First-principles data

Q: What does r2SCAN+U+rVV10 and HSE06 give for H7N2O5PV (P21, no. 4)?
A: The elastic constant C11 is 66.8 GPa, the elastic constant C12 is 37.0 GPa, the elastic constant C13 is 37.7 GPa, the elastic constant C22 is 90.0 GPa, the elastic constant C23 is 30.4 GPa and the elastic constant C33 is 61.8 GPa.

Task: estimate the r2SCAN+rVV10 and r2SCAN result for Bi3GaS6 (Cmc21).
Answer: elastic constant C11 99.1 GPa, elastic constant C12 32.9 GPa, elastic constant C13 56.4 GPa, elastic constant C22 88.5 GPa, elastic constant C23 44.6 GPa and elastic constant C33 103 GPa

Task: estimate the r2SCAN+rVV10 and r2SCAN result for HgMg2Te3 (Cc, no. 9).
Answer: elastic constant C46 -5.2 GPa

Task: estimate the r²SCAN result for Ga7InN8 (Cm, no. 8).
Answer: elastic constant C44 102 GPa, elastic constant C55 88.8 GPa, elastic constant C66 88.4 GPa, elastic constant C15 0.4 GPa, elastic constant C25 0.8 GPa and elastic constant C35 0.9 GPa

Q: What does PBEsol+U give for Ca2CuRh3O8 (Cm)?
A: The elastic constant C44 is 20.5 GPa, the elastic constant C55 is 13.9 GPa, the elastic constant C66 is 51.5 GPa, the elastic constant C15 is -21.7 GPa, the elastic constant C25 is -5.8 GPa and the elastic constant C35 is -13.3 GPa.

Q: What does r2SCAN+rVV10 and r2SCAN give for Ag2BaSe4Si (I222, no. 23)?
A: The elastic constant C11 is 99.3 GPa, the elastic constant C12 is 46.8 GPa, the elastic constant C13 is 33.5 GPa, the elastic constant C22 is 53.4 GPa, the elastic constant C23 is 26.1 GPa and the elastic constant C33 is 52.4 GPa.

Q: What does r2SCAN+U and HSE06 give for CaCrLaMnO6 (Pc, no. 7)?
A: The elastic constant C11 is 332 GPa, the elastic constant C12 is 134 GPa, the elastic constant C13 is 132 GPa, the elastic constant C22 is 312 GPa, the elastic constant C23 is 107 GPa and the elastic constant C33 is 340 GPa.

Task: estimate the r²SCAN result for BaPt2S3 (P41212, no. 92).
Answer: elastic constant C11 79.3 GPa, elastic constant C12 68.5 GPa, elastic constant C13 55.3 GPa, elastic constant C33 132 GPa, elastic constant C44 17.1 GPa and elastic constant C66 7.1 GPa

Task: estimate the r2SCAN+rVV10 and r2SCAN result for BaHgS2 (Pmc21, no. 26).
Answer: elastic constant C44 26.5 GPa, elastic constant C55 16.1 GPa and elastic constant C66 19.0 GPa

Q: What does r²SCAN give for Bi2CaO6Sn (R3, no. 146)?
A: The elastic constant C11 is 148 GPa, the elastic constant C12 is 104 GPa, the elastic constant C13 is 35.2 GPa, the elastic constant C33 is 97.9 GPa, the elastic constant C44 is 30.9 GPa and the elastic constant C14 is 6.3 GPa.

Q: What does r²SCAN give for ZnAl2Se4 (I-4)?
A: The elastic constant C16 is 0.8 GPa.

Task: estimate the r²SCAN result for As3Cd2PSi2 (C2, no. 5).
Answer: elastic constant C44 45.9 GPa, elastic constant C55 30.3 GPa, elastic constant C66 49.9 GPa, elastic constant C15 -16.4 GPa, elastic constant C25 2.7 GPa and elastic constant C35 9.1 GPa

Task: estimate the r2SCAN+U+rVV10 and HSE06 result for FeCl3 (ferric chloride) (P312, no. 149).
Answer: elastic constant C11 59.2 GPa, elastic constant C12 18.7 GPa, elastic constant C13 3.9 GPa, elastic constant C33 26.2 GPa, elastic constant C44 4.7 GPa and elastic constant C15 0.7 GPa

Q: What does r2SCAN+U and HSE06 give for Ba3Fe2O9Te (P63mc, no. 186)?
A: The elastic constant C11 is 212 GPa, the elastic constant C12 is 91.0 GPa, the elastic constant C13 is 61.7 GPa, the elastic constant C33 is 250 GPa and the elastic constant C44 is 44.4 GPa.

Task: estimate the r2SCAN+rVV10 and r2SCAN result for Cd3Mg2S4Te (I-4m2, no. 119).
Answer: elastic constant C11 88.1 GPa, elastic constant C12 37.6 GPa, elastic constant C13 50.6 GPa, elastic constant C33 61.3 GPa, elastic constant C44 22.2 GPa and elastic constant C66 11.8 GPa

Task: estimate the r²SCAN result for AgCuIn2S8Sn2 (Imm2, no. 44).
Answer: elastic constant C11 126 GPa, elastic constant C12 39.3 GPa, elastic constant C13 63.2 GPa, elastic constant C22 113 GPa, elastic constant C23 62.4 GPa and elastic constant C33 96.2 GPa

Task: estimate the r²SCAN result for Na2MgSiO4 (Pc).
Answer: elastic constant C46 0.1 GPa

Task: estimate the r²SCAN result for Ag2S4SrTi (I222, no. 23).
Answer: elastic constant C44 13.4 GPa, elastic constant C55 10.2 GPa and elastic constant C66 15.9 GPa

Task: estimate the r²SCAN result for BBa3O7P (P63mc, no. 186).
Answer: elastic constant C11 106 GPa, elastic constant C12 65.9 GPa, elastic constant C13 38.1 GPa, elastic constant C33 129 GPa and elastic constant C44 29.2 GPa

Task: estimate the r²SCAN result for chalcopyrite AlGaP2.
Answer: elastic constant C11 140 GPa, elastic constant C12 64.3 GPa, elastic constant C13 64.4 GPa, elastic constant C33 140 GPa, elastic constant C44 69.6 GPa and elastic constant C66 69.3 GPa

Q: What does r²SCAN give for GeO6Ta2 (Cc, no. 9)?
A: The elastic constant C11 is 218 GPa, the elastic constant C12 is 82.8 GPa, the elastic constant C13 is 58.3 GPa, the elastic constant C22 is 219 GPa, the elastic constant C23 is 97.4 GPa and the elastic constant C33 is 218 GPa.

Q: What does r2SCAN+rVV10 and r2SCAN give for Ba2OS (Pmn21, no. 31)?
A: The elastic constant C11 is 96.8 GPa, the elastic constant C12 is 41.0 GPa, the elastic constant C13 is 29.8 GPa, the elastic constant C22 is 100 GPa, the elastic constant C23 is 34.3 GPa and the elastic constant C33 is 77.1 GPa.

Q: What does r2SCAN+rVV10 and r2SCAN give for CdMgP4Sn2 (I-4, no. 82)?
A: The elastic constant C16 is -0.5 GPa.

Q: What does r2SCAN+rVV10 and r2SCAN give for NaGaCl4 (P212121)?
A: The elastic constant C44 is 6.8 GPa, the elastic constant C55 is 8.9 GPa and the elastic constant C66 is 8.1 GPa.

Task: estimate the r²SCAN result for RbSnIO6 (P6322).
Answer: elastic constant C11 156 GPa, elastic constant C12 84.7 GPa, elastic constant C13 18.5 GPa, elastic constant C33 45.6 GPa and elastic constant C44 13.7 GPa

Q: What does r2SCAN+rVV10 and r2SCAN give for La5GaSe8 (I-4)?
A: The elastic constant C11 is 118 GPa, the elastic constant C12 is 31.2 GPa, the elastic constant C13 is 36.6 GPa, the elastic constant C33 is 124 GPa, the elastic constant C44 is 24.8 GPa and the elastic constant C66 is 23.0 GPa.

Task: estimate the r²SCAN result for spinel Al5CuS8.
Answer: elastic constant C11 138 GPa, elastic constant C12 78.1 GPa and elastic constant C44 72.1 GPa

Q: What does r2SCAN+U and HSE06 give for MnNi2O6Sn (R3, no. 146)?
A: The elastic constant C15 is 2.5 GPa.

Task: estimate the r2SCAN+U and HSE06 result for LiFeP2O7 (lithium iron(III) pyrophosphate) (P21, no. 4).
Answer: elastic constant C11 147 GPa, elastic constant C12 39.4 GPa, elastic constant C13 47.1 GPa, elastic constant C22 123 GPa, elastic constant C23 49.1 GPa and elastic constant C33 130 GPa

Task: estimate the r²SCAN result for Ag2Ga2Se3S (C2).
Answer: elastic constant C46 -1.9 GPa

Q: What does r²SCAN give for B2Cu2S3Se (C2, no. 5)?
A: The elastic constant C46 is -5.6 GPa.

Task: estimate the r2SCAN+rVV10 and r2SCAN result for CuSc5Te8 (F-43m, no. 216).
Answer: elastic constant C11 68.0 GPa, elastic constant C12 47.0 GPa and elastic constant C44 20.4 GPa